Computed values

bare (0001) face of Ru, one impact of a neutral 25 eV F atom, 0° off-normal, 0 K slab, initial line of flight 0.77 Å from Ru in the top layer and 1.30 Å from Ru at z = 2.0 Å, depth z positive into the slab from the outermost host atom
functional: r²SCAN molecular dynamics
remark: one trajectory, not a mean
ΔPE at 28.3 fs: 0.20 eV
ΔPE at 33 fs: 0.72 eV
ΔPE at 37.6 fs: 1.96 eV
ΔPE at 46.8 fs: 2.75 eV
ΔPE at 51.6 fs: 3.18 eV
ΔPE at 92.7 fs: 6.93 eV

(111) surface of silicon with one H atop every top-layer Si atom, etch step Cl2(g) → Cl (on a further Si) + Cl (on a further Si), with the surface's Si-Si and Si-Si parted, and Si-H formed (the first reaction of Cl2 near the Si-Si back bond of (*Si)2SiCl2; once the site has reacted with 1 HCl), periodic surface cell, 1.15 nm² in area
functional: transition-state theory on RPBE//r²SCAN+rVV10
remark: r2SCAN+rVV10 missed its lab check on barriers; another bond may react more easily
lg(r/s⁻¹) per free surface site at 25 °C, starting from the gas at a pressure of 1 Torr: -12.7
lg(r/s⁻¹) per free surface site at 250 °C, starting from the gas at a pressure of 1 Torr: -5.9
lg(r/s⁻¹) per free surface site at 600 °C, starting from the gas at a pressure of 1 Torr: -2.0

rock-salt magnesium oxide, He interstitial migration, path: the lowest for long-range travel, charge 0
functional: HSE06
remark: not checked against measurements
lowest principal value of the migration dipole tensor, P_saddle − ⟨P_ground⟩ with the ground state averaged over its orientations (positive when it dilates the lattice): -5.7 eV
second-largest eigenvalue of the migration dipole tensor P_sad − ⟨Pgs⟩, ground state averaged over its orientations, positive sign for dilation: 4.2 eV
highest principal value of the activation elastic dipole tensor (saddle point minus orientation-averaged ground state, positive for expansion): 11.8 eV

α-cristobalite SiO2(101) surface with 4.9 single silanol groups/nm², reaction O-H* + BCl3 + NH3 → O-BCl2* + NH3·HCl (first ligand exchange), simulation box cross-sectional area: 1.63 nm2
functional: r²SCAN+rVV10
calculated energy gap of the unreacted thin slab including surface states: 6.71 eV